{"formula": "P-4m2 InAlP₂ doped with 6.8×10^20 cm^-3 Se on P sites (3.12% substitution)", "case": "ordered alloy, neutral dopants in a periodic supercell, undoped r2SCAN lattice parameters, without SOC", "xc": "TASK on r²SCAN geometries", "remark": "not checked against measurements", "energy of the electron valley a fraction 0.21 from Γ toward Z, referenced to the CBM, undoped host [eV]": 0.108, "doped-minus-undoped energy of the conduction valley at 0.21 of the way from Γ to Z relative to the conduction band edge [eV]": 0.004, "conduction valley energy at R relative to the CB edge, undoped host [eV]": 0.103, "change upon doping in the energy offset of the R conduction valley from the CBM [eV]": -0.014}
{"formula": "heavily Be-doped InAlP₂ (P-4m2) with 6.25% substitution on the In sublattice (6.8×10²⁰ cm⁻³)", "case": "ordered alloy, neutral dopants in a periodic supercell, undoped r2SCAN lattice parameters, without SOC", "xc": "TASK on r²SCAN geometries", "remark": "not checked against measurements", "energy of the electron valley a fraction 0.21 from Γ toward Z, referenced to the CBM, undoped host [eV]": 0.108, "doped-minus-undoped energy of the conduction valley at 0.21 of the way from Γ to Z relative to the conduction band edge [eV]": -0.028, "conduction valley energy at R relative to the CB edge, undoped host [eV]": 0.103, "change upon doping in the energy offset of the R conduction valley from the CBM [eV]": -0.026}
{"formula": "InAlP2 (P-4m2) with Be on 12.5% of the In sites (1.4×10²¹ cm⁻³)", "case": "ordered alloy, periodic array of neutral dopants, at the undoped r2SCAN lattice, no spin-orbit coupling", "xc": "TASK on r²SCAN geometries", "remark": "not checked against measurements", "energy of the electron valley a fraction 0.21 from Γ toward Z, referenced to the CBM, undoped host [eV]": 0.108, "doped-minus-undoped energy of the conduction valley at 0.21 of the way from Γ to Z relative to the conduction band edge [eV]": -0.039, "conduction valley energy at R relative to the CB edge, undoped host [eV]": 0.102, "change upon doping in the energy offset of the R conduction valley from the CBM [eV]": -0.019}
{"formula": "InAlP2 (P-4m2) with C on 3.12% of the P sites (6.8×10²⁰ cm⁻³)", "case": "ordered alloy, periodic array of neutral dopants, at the undoped r2SCAN lattice, no spin-orbit coupling", "xc": "TASK on r²SCAN geometries", "remark": "not checked against measurements", "energy of the electron valley a fraction 0.21 from Γ toward Z, referenced to the CBM, undoped host [eV]": 0.113, "doped-minus-undoped energy of the conduction valley at 0.21 of the way from Γ to Z relative to the conduction band edge [eV]": -0.025, "conduction valley energy at R relative to the CB edge, undoped host [eV]": 0.117, "change upon doping in the energy offset of the R conduction valley from the CBM [eV]": -0.043}